Computed values

r2SCAN on HSE06 geometries gives Au on C's site in C (space group Fd-3m) (charge -2, spin 1/2, about Cs symmetry) a net spin on all the Au atoms of 0.24 electrons and a net spin on all the C atoms of 0.76 electrons.
PBEsol on HSE06 geometries predicts that silicon-site gold in zinc blende SiGe (an ordered alloy, charge 0, spin 1/2, about Cs symmetry) (remark: not the lowest state that a search found; the ground state is unsure; sensitive to the k-mesh) has a net spin on all the Au atoms of 0.13 electrons, a net spin on all the Ge atoms of 0.53 electrons and a net spin on all the Si atoms of 0.33 electrons.
PBEsol on HSE06 geometries predicts that the gold-antimony pair (Au_{Si}–Sb_{Si}) in c-Si (charge -1, spin 1/2, about Cs symmetry) has a net spin on all the Au atoms of 0.15 electrons, a net spin on all the Sb atoms of 0.01 electrons and a net spin on all the Si atoms of 0.84 electrons.